According to r2SCAN+rVV10, ZrTi2O (space group Cmmm) has a volumetric mass density of 5.74 g/cm³, an energy above the lowest-energy combination of other phases of -30 meV/atom, a cohesive energy (E_coh) of 6.26 eV atom⁻¹ and a density of states at the Fermi energy of 0.56 per eV per atom.

According to the study of doping limits (r2SCAN+rVV10, against HSE06's band edges), tetragonal CuIn₂AsTe₂ (space group I4̄m2, No. 119) has an EC − EF at the n-type doping limit of -0.13 eV and a Fermi-level limit for hole doping, measured upward from the top of the valence band of -0.06 eV.

According to r2SCAN+rVV10, orthorhombic Ba₃AlP₃ (space group Cmce, No. 64) has a hydrogenic donor ionization energy ED of 35.5 meV, an effective Bohr radius of a hydrogenic donor of 10.3 angstrom and a static dielectric constant for point-charge screening of 19.6.

According to r²SCAN, rutile MnO₂ has a heat of formation of -2.01 eV atom⁻¹. When MnO2 (P42/mnm) is measured, the formation enthalpy is -520 kJ/mol (pyrolusite, 298 K).

At the r2SCAN+rVV10 level, monoclinic Ga₃SiCN₃ (space group Pm, No. 6) shows a bulk modulus K of 208 GPa.

According to r2SCAN+rVV10, tetragonal MgIn₂S₄ (space group P4₁22, No. 91) has a heat of formation of -1.05 eV atom⁻¹.

According to r²SCAN, tetragonal Sr₂NiScPO₃ (space group P4/nmm, No. 129) has a theoretical VBM–CBM gap of 0.00 eV. Experimentally, it has a band gap of 0 eV (a metal, no gap).

According to r²SCAN, hexagonal Pr₂Ir₃Al (space group P6₃/mmc, No. 194) has a bulk modulus K of 159 GPa.

According to r²SCAN, triclinic Cu₈Ga₇WO₁₆ (space group P1, No. 1) has a heat of formation of -1.26 eV atom⁻¹.

According to r2SCAN+rVV10, Ga2SbP (space group I-42d) has an atomic volume of 23.9 A^3/atom.

According to r²SCAN, the (130) orthorhombic V₃CAs surface (space group Cmcm, No. 63) has a vacuum work function of 4.29 eV.

At the r²SCAN level, orthorhombic TlSr₂La₂Ni₂O₉ (space group Fmm2, No. 42) shows a volumetric mass density of 7.06 g/cm³, an energy above the lowest-energy combination of other phases of 19 meV/atom, a cohesive energy (E_coh) of 5.43 eV atom⁻¹ and a density of states at the Fermi energy of 0.08 per eV per atom.

According to r2SCAN+rVV10, monoclinic In₅P₃Te₃ (space group Pc, No. 7) has a bulk modulus K of 45 GPa.

According to r2SCAN0, trigonal BaMg₂(PO₄)₂ (space group P3̄, No. 147) has a theoretical VBM–CBM gap of 7.73 eV.

According to r²SCAN, a dilute Sn impurity in monoclinic Hf₂NbC₂ (space group C2/c, No. 15) has a solution energy of Sn of 3.91 eV, a ΔH_sol(Sn) at saturation of 4.82 eV and a relaxation volume of the Sn solute of 0.5 Å³.

According to r²SCAN, triclinic CrIr₇N₁₆ (space group P1, No. 1) has an atomic volume of 9.1 A^3/atom.